First-principles data

1. reaction TiCl4(g) + 9/2 SiH3Cl(g) → TiSi(s) + 3/2 SiHCl3(g) + 2 SiCl2(g) + 6 H2(g): ωB97M-V with measured sublimation enthalpies and rev-vdW-DF2's formation energy of the solid (remark: this method missed its lab check) enthalpy of reaction at 298 K 1.42 eV
2. overall reaction IrH(PF3)4(g) + (1/6)CH3CH(CH3)OH(g) → Ir(s) + 4PF3(g) + (1/2)CH4(g) + (1/6)H2O(g): ωB97M-V with measured sublimation enthalpies (remark: this method missed its lab check) enthalpy of reaction at 298 K 2.03 eV
3. reaction Rh(C2H4)2(acac)(g) + 19/4 O2(g) → Rh(s) + 2 C2H4(g) + 3 CO2(g) + 2 CO(g) + 7/2 H2O(g), acac: acetylacetonate: ωB97M-V with measured sublimation enthalpies (remark: this method missed its lab check) enthalpy of reaction at 298 K -19.36 eV
4. reaction Ru(acac)2(CO)2(g) + 2 H2(g) → Ru(s) + 9/2 C2H4(g) + 3 CO2(g), acac: acetylacetonate: CCSD(T) with measured sublimation enthalpies enthalpy of reaction at 298 K 1.55 eV